Calculated properties

At the r²SCAN molecular dynamics level, one impact of a neutral 5 eV Cl atom on a-SiO2 (free OH areal density 1.4 nm⁻²) (incident at 90° to the surface plane, undeflected path 0.34 Å from O and 1.46 Å from Si, respectively 0.6 and 1.2 Å beneath the highest host atom, depth positive below that atom, target temperature 0 K) (remark: the total energy wasn't well conserved; one trajectory, not a mean; a learned potential made the glass) shows a substrate kinetic energy E_k at 112.1 fs of 2.83 eV, a substrate kinetic energy E_k at 152.6 fs of 2.54 eV, a substrate kinetic energy E_k at 193.1 fs of 2.20 eV and a substrate kinetic energy E_k at 233.6 fs of 2.25 eV.
According to DFT-r2SCAN, an In atom (bonded to 5 O; 3.41 Å from the defect) at interstitial H (charge +1; as a hydroxyl; nearest metals Zn at 2.4 Å, In at 2.6 Å, In at 2.8 Å, In at 2.8 Å and In at 3.4 Å) in In-Zn-O in the amorphous phase (In:Zn at. ratio 2:1) (remark: such values missed their lab check, which had only other elements; a learned potential made the glass; includes a lasting rearrangement of the glass) has a C_Q(¹¹⁵In) of 127 MHz and an electric field gradient asymmetry parameter of 0.37.
According to RPBE, manganese substituted for titanium at the (131) twin boundary in C54-structured TiSi2 (solute coverage of one atom per 0.73 nm², a < b < c setting) (remark: not checked against measurements) has an energy change on moving the solute from a substitutional site in bulk TiSi2 to the most stable segregation site of -0.33 eV.
According to DFT-HSE06, a complex of a B-on-Si substitution and a F interstitial defect in zinc-blende SiGe (F-43m, #216) (an ordered alloy, charge -1, spin 1/2, about C3v symmetry, nucleus: Si with 4 Ge at 2.40 to 2.41 Å, 3.83 Å from the atom with the most spin, mean of 3 alike) (remark: this charge is never the stable one; probably depends on the cell's size; rough, as it's sensitive to the k-mesh; the isotropic part lacks core polarization) has a ²⁹Si isotropic hf coupling (A_xx + A_yy + A_zz)/3 of -9.47 MHz and an anisotropic HF interaction constant b for ²⁹Si (defined by A∥ = a + 2b) of 0.16 MHz.
At the DD-PBE0 on HSE06 geometries level, Mo on a lattice site in C (Fd-3m, #227) (charge +1, spin 1/2, about C2v symmetry, nucleus: C with 4 C at 1.50 to 1.56 Å, 2.63 Å from the atom with the most spin, mean of 4 alike) shows an A_iso(¹³C) of 25.9 MHz, a ¹³C anisotropic hyperfine parameter b (A∥ = a + 2b) of 2.23 MHz and a net spin within the atom's Voronoi cell of 0.016 electrons.
At the PBEsol ΔSCF on r²SCAN+rVV10 geometries level, an F atom (in C4F5; bonded to C; F-C 1.31 Å; one of 2 alike) of reacted hexafluorobutadiene (split into C4F5 (on N) and F (on Si)) on amorphous Si3N4 with NH2 and NH surface densities of 4.3 and 4.3 nm⁻², respectively (θ = 0.86 nm⁻²) (remark: not checked against measurements; one small patch, and a learned potential made the glass; the surface is metastable, as it has a lower form; other products may be lower) shows a ΔE_B(F 1s) relative to gas-phase C4F6, F bonded to C at 1.31 Å of -2.29 eV.
According to RPBE//rev-vdW-DF2, SiH3CH3/N(CH3)2-covered tetragonal WSi2(112) (Si-terminated, 4.0 N(CH3)2/nm²) (1.24 nm² surface supercell) (remark: the same calculation in rev-vdW-DF2 missed its lab check on clean surfaces) has an adsorption energy (negative values indicate binding) of 0.20 eV and an adsorption energy penalty vs. the clean surface (positive = weaker binding) of 0.05 eV.
According to HSE06 band edges on the r²SCAN+rVV10 line-up, the TiN/Al0.67Sc0.33N/TiN stack in short circuit ((0001)-oriented wurtzite film, Ti-terminated (111) electrodes) (film 8 cation planes thick, ordered alloy, zigzag chains of the rarer cation, NaCl-structure TiN coherently strained to the film, abrupt single-domain model, Ta-substituted first metal plane of the top electrode, P toward the top interface) (remark: this method missed its lab check; the electrode is strained by up to 5.6%) has an electron SBH at the interface on the tail side of the polarization vector of 1.01 eV, an electron SBH at the interface on the head side of the polarization vector of 1.89 eV, a hole barrier Φ_h at the interface with negative bound polarization charge of 3.27 eV and a hole Schottky barrier height with polarization pointing toward the interface of 2.39 eV.
At the LAK on r²SCAN geometries level, an O atom (bonded to 1 Ga and 3 Zn; 3.42 Å from the defect) at an O vacancy (charge +2; the missing O was bonded to 4 Zn; nearest metals Zn at 2.4 Å, Zn at 2.5 Å, Zn at 2.7 Å, Zn at 2.8 Å and Zn at 3.2 Å) in amorphous Ga-Zn oxide (Ga:Zn = 1:2) (remark: such values missed their lab check; a learned potential made the glass) shows a C_Q(¹⁷O) of 3.00 MHz.
At the one-shot HSE06 on r²SCAN+rVV10 orbitals and geometries level, an unsupported 6-cation-layer HfO2 (-111) slab cleaved from the monoclinic P21/c phase (with 2 H2O taken up on each face, doped with 1 Ti for Hf per 44 Å² cell, dopants in the outermost cation layer) (remark: the same calculation in r2SCAN+rVV10 missed its lab check) shows a segregation energy relative to the slab center (negative = favorable) of -0.119 eV per Ti.
At the r²SCAN+rVV10 level, a surface Zr atom (bonded to 6 O, and to P of the adsorbate; 1.1 Å below the adsorbate-free surface's top heavy atom) beside intact adsorbed PH3 on bare monoclinic ZrO2(-111) (coverage 0.75 per nm²) shows a shortest Zr–O bond of 2.08 Å, a Zr-O bond length (max) of 2.31 Å and a d(Zr–P_ads) of 2.88 Å.
At the DFT-r2SCAN level, an Os interstitial defect in Nb4N3 (I4/mmm, #139) shows a partial charge on osmium from Bader analysis of -1.33 e, a magnetic moment on the Os atom of 0 μB, a relaxation volume of 18.1 Å^3 and a d_min(Os-Nb) of 2.32 Å.
At the r²SCAN+rVV10 level, a parallel bilayer of MoSi2N4 with its upper layer shifted 1/6 of the cell's long diagonal from AbBcBbA AbBcBbA stacking (at -4% biaxial strain, sites lettered from the bottom, anions in capitals, AbBcBbA BcCaCcB is at 1/3) (remark: not checked against measurements) shows a relative energy with respect to AbBcBbA BcCaCcB stacking of 28.90 meV per unit cell, a d_int (distance between the layers' facing atomic planes) of 3.198 Å and a potential step (top vacuum minus bottom vacuum) of 17.5 mV.
According to PBE0-D3(BJ)/SMD//B3LYP-D4 with no outer waters, the aqueous conversion of [Hg(NO3)(OH)(H2O)2] (distorted seesaw, singlet, ligand bound by 1 O) to [Hg(NO3)(OH)(H2O)] (T-shaped, singlet, ligand bound by 1 O) (balanced by liquid water; ligand, in any protonation state: nitrate) (remark: not checked against measurements) has a ΔG° at 25 °C of -7.8 kJ/mol.
According to r²SCAN+rVV10//rev-vdW-DF2, the reaction NiCp(NO)* → Ni(cyclo[CCHCHCHCH])(NO)* + H* on Si-terminated NiSi2(111) precovered with 7.8 H per nm² (1.15 nm² surface supercell) (remark: the same calculation in rev-vdW-DF2 missed its lab check on clean surfaces' barriers; the surface itself rearranges; the layer rearranges into a higher form than its reference, and a lower one may exist) has a transition-state energy relative to the gas-phase reactant of 0.99 eV.
According to r²SCAN ΔSCF on r²SCAN+rVV10 geometries, a Hf atom (in C6H18HfN3; bonded to 3 N, and to 3 Pt of the surface) of the adsorbed product of the step Hf(NMe2)4 → Hf(NMe2)3* + NMe2* on clean Pt(111) surface (θ = 0.94 nm⁻²) (remark: its lab check passed, but had no case like this; the program warned about the relaxation's electronic state; its calibration, in a metal, may not carry over; the product may have lower forms; less sure for a transition metal in a compound) has a Hf 4f7/2 BE (vs. E_F, one-point calibration to experiment) of 15.03 eV.
At the DD-PBE0 on HSE06 geometries level, Hf on Al's site next to Sc on Al's site in wurtzite AlN (P63mc) (charge -1, spin 1, about Cs symmetry, nucleus: Al with 4 N at 1.87 to 1.92 Å, 4.63 Å from the atom with the most spin) (remark: the isotropic part lacks core polarization) shows an isotropic hyperfine parameter a for ²⁷Al of 6.45 MHz and a ²⁷Al anisotropic hyperfine constant b (A∥ = a + 2b) of 0.37 MHz.
At the DFT-HSE06 level, Nb on Hf's site next to interstitial H in monoclinic HfO2 (P21/c) (net spin 1 μB at charge -1 and 2 μB at charge -2, in a metastable form at charge -1) (remark: the pair isn't bound at some charges) shows a (2−/−) defect level above the top of the valence band of 4.74 eV and a (2−/−) defect level below the bottom of the conduction band of 0.98 eV.
At the LAK ΔSCF on r²SCAN geometries level, a random atom in amorphous multicomponent oxide with In, Ga and Zn cations in a mole ratio of 2:1:3 (pristine structure) (remark: not checked against measurements; a learned potential made the glass) shows a Zn 2p core-level shift (CLS) averaged over 14 sites and referenced to the mean Zn binding energy in the defect-free film of 0.11 eV, a ΔBE(Zn 2p) relative to the Zn mean in the defect-free film (min of 14 sites) of -0.29 eV, an E_b(Zn 2p, highest of 14 sites) − E_b(Zn 2p, defect-free film mean) of 0.90 eV, a 1σ spread of the Zn 2p core-level binding-energy shift over 14 sites of 0.30 eV, an average Zn 2p chemical shift for zinc bonded to 4 O (11 sites, relative to the mean zinc binding energy in the defect-free film) of 0.16 eV and an average Zn 2p chemical shift for zinc bonded to 5 O (3 sites, relative to the mean zinc binding energy in the defect-free film) of -0.10 eV.
At the DFT-r2SCAN level, Ge substituting for B at the B core of a 30° Shockley partial in BAs (F-43m, #216) (Burgers vector 1/6⟨112⟩, line along ⟨110⟩, glide plane (111), core structure: glide set, with its core atoms paired along the line, one defect per 13.5 Å of line) shows a shortest bond length of Ge at the dislocation core in the +1 charge state of 2.10 Å, a Löwdin atomic charge of Ge at the dislocation core (defect charge state +1) of 0.25 e, a distance of the lowest-energy site from the dislocation core centre, charge state +1 of 0.4 Å and a Voronoi excess volume, before segregation, of its most favourable core site at charge +1 of -8.0 %.
According to B3LYP-D4/C-PCM, the first transition state in the aqueous cleavage of the Si-N bond of Si(CH3)(NH2)2-NHSiH3 (a cluster model of SiCN) by HF with H3PO4 (3 further explicit waters, etchant at 1 mol/L, its parts already together, associative path; at this point: Si-F forms) has a d(Si–N) for the bond to the leaving group of 1.689 Å, a magnitude of the imaginary frequency ν‡ of 98 cm-1, a bond-forming Si–F distance of 2.390 Å and an angle between the incoming and leaving groups at the reaction center of 77 deg.
At the DFT-HSE06 level, oxygen vacancy in amorphous mixed Ga–Zn oxide, metal ratio Ga:Zn = 1:5 (mean over 4 sampled sites, local environment of O: 2 Ga + 1 Zn) (remark: a learned potential made the glass; not checked against measurements; the RPA puts such levels lower in energy) shows a (0/2+) defect level below the bottom of the conduction band of 0.31 eV.
According to optB86b-vdW on r²SCAN geometries, a Pt-on-W substitution in WN (Pm-3m, #221) (remark: not checked against measurements) has a Pt impurity formation energy, referenced to bulk Pt and bulk W of 3.19 eV.
At the r²SCAN ΔSCF level, a complex of a La-on-Ca substitution and an O-on-F substitution in fluorite CaF2 (charge 0, atom: F with 3 Ca at 2.38 to 2.39 Å and 1 La at 2.45 Å, 2.5 Å from the defect) (remark: such values missed their lab check, which had only other elements) shows a F 1s XPS chemical shift relative to the defect-free host of 0.27 eV, an initial-state contribution to the F 1s core-level shift relative to the perfect crystal of 0.42 eV and a final-state relaxation contribution to the F 1s BE shift from the perfect-lattice value of -0.15 eV.
According to LAK on r²SCAN geometries, 3C-SiC (space group F-43m) doped with 3.0×10²¹ cm⁻³ Zn occupying 6.25% of the Si sites (non-SOC calculation, ordered array of neutral impurities, host at its undoped r2SCAN lattice constants) (remark: not checked against measurements; its carriers are neither clearly free nor bound; the valence band edge is ill-defined) has a calculated mean position of the second-lowest minority-spin-channel impurity band within the gap with respect to the valence-band top of 0.50 eV, a calculated bottom of the second-lowest minority-spin impurity band in the gap above the valence band edge of 0.24 eV, a calculated upper edge of the second-lowest minority-spin in-gap impurity band relative to the VBM of 0.76 eV, a band filling of the second-lowest minority-channel impurity band inside the gap of 7 %, a Zn character of the second-lowest minority-spin in-gap impurity band of 17 % and a contribution from atoms neighbouring the Zn impurity to the second-lowest-lying minority-spin defect band in the gap of 41 %.
At the RPBE//rev-vdW-DF2 level, the reaction SiH3CH3* → CH3* + SiH3* on Si-terminated PtSi(011) (axes b < a < c) precovered with 17.7 Pt per nm² (1.58 nm² surface supercell) (remark: not checked against measurements; an adsorbed state may be short-lived; it may split as it lands; a bond is so stretched that an adsorbate may be little more than its pieces) shows an energy change of the surface reaction, each species adsorbed on its own of -1.06 eV.
At the HSE06 on r²SCAN geometries level, a Ga atom (with a share of the trapped electrons; neighbours O at 1.84, 1.91 and 1.95 Å; nearest metal Ga at 2.52 Å; 1.59 Å from the defect) at an O vacancy (charge 0; the missing O was bonded to 2 Ga and 1 Zn; nearest metals Ga at 1.5 Å, Ga at 1.6 Å, Zn at 2.4 Å, Zn at 3.1 Å and Ga at 3.2 Å) in Ga-Zn-O in the amorphous phase (Ga:Zn at. ratio 2:1) (remark: such values missed their lab check; a learned potential made the glass) shows a ⁷¹Ga NMR quadrupolar coupling parameter C_Q of 16.4 MHz and an electric field gradient asymmetry parameter of 0.76.
At the HSE06 on r²SCAN geometries level, a Ga atom (bonded to 4 O; 3.62 Å from the defect) at an O vacancy (charge +2; the missing O was bonded to 2 Ga and 1 Zn; nearest metals Ga at 1.8 Å, Zn at 2.4 Å, Ga at 2.5 Å, Ga at 3.2 Å and Ga at 3.5 Å) in Ga-Zn-O in the amorphous phase (Ga:Zn at. ratio 5:1) (remark: such values missed their lab check; a learned potential made the glass) shows a ⁷¹Ga NMR quadrupolar coupling parameter C_Q of 24.6 MHz.
According to PBEsol ΔSCF on HSE06 geometries, an O atom (bonded to 3 Al at 1.72 to 1.93 Å; 2.9 Å from the defect's centre; 2.9 Å into the amorphous Al2O3 from the interface) at an O vacancy with 2 N in place of 2 O beside it (charge +3; spin moment 1 μB; 0.5 Å into the amorphous Al2O3 from the interface) in a stack of amorphous Al2O3 on amorphous InGaZnO4 (remark: atoms' shifts narrowly missed their lab check; one small model of the interface; the mean of any spin-split line; includes a wider rearrangement of the stack; an unsure alignment; atoms move off their sites) has an O 1s chemical shift relative to the same atom in the absence of the defect of 0.36 eV.
According to r²SCAN ΔSCF, a Zn atom (neighbours O at 2.02, 2.03, 2.05, 2.08 and 2.12 Å; nearest metal Zn at 2.92 Å; 3.69 Å from the defect) at interstitial H (charge +1; as a hydroxyl; nearest metals In at 2.7 Å, Zn at 2.7 Å, In at 2.8 Å, In at 2.9 Å and In at 3.2 Å) in In-Zn-O in the amorphous phase (In:Zn at. ratio 5:1) (remark: not checked against measurements; a learned potential made the glass; includes a lasting rearrangement of the glass; without the cell's charged background, about 0.2 eV higher per unit of positive charge) has a XPS chemical shift ΔE_b of the Zn 2p level relative to its mean in the defect-free film of -0.36 eV.
According to DFT-r2SCAN, a complex of a C antisite on the Si site and a C antisite on the Si site in zinc-blende SiC (3C polytype, charge +1, Cs symmetry, local vibrational mode: the 5th highest of 5, mainly a stretch of C-C, in a phonon gap) (remark: its lab check passed, but had no case like this) has a wave number within the harmonic approximation of 666 cm-1 and a harmonic LVM frequency ω of the doubly ¹³C-labeled defect (both ¹²C replaced) of 664 cm-1.
According to HSE06 on r²SCAN geometries, an O atom (bonded to 1 In and 2 Zn; 2.84 Å from the defect) at an O vacancy holding one H (charge +1; as H on metal; the missing O was bonded to 2 In, 1 Ga and 1 Zn; nearest metals In at 2.0 Å, Zn at 2.1 Å, In at 2.4 Å, Ga at 3.0 Å and Ga at 3.3 Å) in amorphous multicomponent oxide with In, Ga and Zn cations in a mole ratio of 1:3:2 (remark: such values missed their lab check; a learned potential made the glass) has a C_Q(¹⁷O) of 3.87 MHz.